transition-state theory with Eckart tunneling on r2SCAN-D4//ωB97X-D3(BJ) predicts that the gas-phase ligand exchange CoCl2 + SiH2Cl2 → CoHCl + SiHCl3 (remark: not checked against measurements) has a base-10 logarithm of the limiting high-pressure rate constant k_∞ in cm³ molecule⁻¹ s⁻¹ at 100 °C of -19.8, a base-10 logarithm of the limiting high-pressure rate constant k_∞ in cm³ molecule⁻¹ s⁻¹ at 200 °C of -18.4, a base-10 logarithm of the limiting high-pressure rate constant k_∞ in cm³ molecule⁻¹ s⁻¹ at 300 °C of -17.6 and a base-10 logarithm of the limiting high-pressure rate constant k_∞ in cm³ molecule⁻¹ s⁻¹ at 400 °C of -17.0.
transition-state theory with Eckart tunneling on ωB97M-V//ωB97X-D3(BJ) predicts that the homogeneous gas-phase addition reaction W((CH₃)₃CN)2(N(CH₃)₂)2 + H₂O → W((CH₃)₃CNH)((CH₃)₃CN)(N(CH₃)₂)2(OH) (remark: not checked against measurements; may be far slower at low pressure) has a base-10 logarithm of the limiting high-pressure rate constant k_∞ in cm³ molecule⁻¹ s⁻¹ at 100 °C of -19.4, a base-10 logarithm of the limiting high-pressure rate constant k_∞ in cm³ molecule⁻¹ s⁻¹ at 200 °C of -18.5, a base-10 logarithm of the limiting high-pressure rate constant k_∞ in cm³ molecule⁻¹ s⁻¹ at 300 °C of -17.7 and a base-10 logarithm of the limiting high-pressure rate constant k_∞ in cm³ molecule⁻¹ s⁻¹ at 400 °C of -17.2.
transition-state theory with Eckart tunneling on r2SCAN-D4//ωB97X-D3(BJ) gives the gas-phase insertion TaH3Cp2 + SiF2 → TaH2(SiHF2)Cp2 (remark: the same calculation in ωB97M-V missed its lab check on rates; overstated, as the saddle lies below the reactants; may be far slower at low pressure) a base-10 logarithm of the limiting high-pressure rate constant k_∞ in cm³ molecule⁻¹ s⁻¹ at 100 °C of -10.6, a base-10 logarithm of the limiting high-pressure rate constant k_∞ in cm³ molecule⁻¹ s⁻¹ at 200 °C of -11.5, a base-10 logarithm of the limiting high-pressure rate constant k_∞ in cm³ molecule⁻¹ s⁻¹ at 300 °C of -12.1 and a base-10 logarithm of the limiting high-pressure rate constant k_∞ in cm³ molecule⁻¹ s⁻¹ at 400 °C of -12.5.
transition-state theory with Eckart tunneling on r2SCAN-D4//ωB97X-D3(BJ) predicts that the gas-phase reaction SiBr(NH₂)₃ + NH₃ → Si(NH₂)₄ + HBr (remark: the same calculation in ωB97M-V missed its lab check on rates) has a base-10 logarithm of the limiting high-pressure rate constant k_∞ in cm³ molecule⁻¹ s⁻¹ at 100 °C of -21.1, a base-10 logarithm of the limiting high-pressure rate constant k_∞ in cm³ molecule⁻¹ s⁻¹ at 200 °C of -19.6, a base-10 logarithm of the limiting high-pressure rate constant k_∞ in cm³ molecule⁻¹ s⁻¹ at 300 °C of -18.6 and a base-10 logarithm of the limiting high-pressure rate constant k_∞ in cm³ molecule⁻¹ s⁻¹ at 400 °C of -17.8.
transition-state theory with Eckart tunneling on PBE0-D3(BJ)//ωB97X-D3(BJ) predicts that the gas-phase reaction BCl₂OH + H₂O → BCl(OH)₂ + HCl (remark: the same calculation in ωB97M-V missed its lab check on rates) has a base-10 logarithm of the limiting high-pressure rate constant k_∞ in cm³ molecule⁻¹ s⁻¹ at 100 °C of -18.9, a base-10 logarithm of the limiting high-pressure rate constant k_∞ in cm³ molecule⁻¹ s⁻¹ at 200 °C of -17.8, a base-10 logarithm of the limiting high-pressure rate constant k_∞ in cm³ molecule⁻¹ s⁻¹ at 300 °C of -17.0 and a base-10 logarithm of the limiting high-pressure rate constant k_∞ in cm³ molecule⁻¹ s⁻¹ at 400 °C of -16.4.
transition-state theory with Eckart tunneling on r2SCAN-D4//ωB97X-D3(BJ) predicts that the gas-phase abstraction Ru(PhEt)(chd) + F → Ru(cyclo[C(CH2CH2)CHCHCHCHCH])(chd) + HF (PhEt: ethylbenzene, chd: 1,3-cyclohexadiene) (remark: not checked against measurements; in ωB97M-V at 300 °C it's limited by collisions, so only an upper bound; overstated, as the saddle lies below the reactants) has a base-10 logarithm of the limiting high-pressure rate constant k_∞ in cm³ molecule⁻¹ s⁻¹ at 100 °C of -9.3, a base-10 logarithm of the limiting high-pressure rate constant k_∞ in cm³ molecule⁻¹ s⁻¹ at 200 °C of -9.2, a base-10 logarithm of the limiting high-pressure rate constant k_∞ in cm³ molecule⁻¹ s⁻¹ at 300 °C of -9.2 and a base-10 logarithm of the limiting high-pressure rate constant k_∞ in cm³ molecule⁻¹ s⁻¹ at 400 °C of -9.2.
transition-state theory with Eckart tunneling on PW6B95-D3(BJ)//ωB97X-D3(BJ) predicts that the gas-phase oxidative addition Rh(hfac)(CO) + CH4 → RhH(hfac)(CH3)(CO) (hfac: hexafluoroacetylacetonate) (remark: the same calculation in ωB97M-V missed its lab check on rates; overstated, as the saddle lies below the reactants; may be far slower at low pressure) has a base-10 logarithm of the limiting high-pressure rate constant k_∞ in cm³ molecule⁻¹ s⁻¹ at 100 °C of -11.2, a base-10 logarithm of the limiting high-pressure rate constant k_∞ in cm³ molecule⁻¹ s⁻¹ at 200 °C of -11.5, a base-10 logarithm of the limiting high-pressure rate constant k_∞ in cm³ molecule⁻¹ s⁻¹ at 300 °C of -11.8 and a base-10 logarithm of the limiting high-pressure rate constant k_∞ in cm³ molecule⁻¹ s⁻¹ at 400 °C of -11.9.
transition-state theory with Eckart tunneling on r2SCAN-D4//ωB97X-D3(BJ) predicts that the gas-phase reaction In(CH₃)Cl₂ + HCl → InCl₃ + CH₄ (remark: the same calculation in ωB97M-V missed its lab check on rates) has a base-10 logarithm of the limiting high-pressure rate constant k_∞ in cm³ molecule⁻¹ s⁻¹ at 100 °C of -18.7, a base-10 logarithm of the limiting high-pressure rate constant k_∞ in cm³ molecule⁻¹ s⁻¹ at 200 °C of -17.6, a base-10 logarithm of the limiting high-pressure rate constant k_∞ in cm³ molecule⁻¹ s⁻¹ at 300 °C of -16.9 and a base-10 logarithm of the limiting high-pressure rate constant k_∞ in cm³ molecule⁻¹ s⁻¹ at 400 °C of -16.3.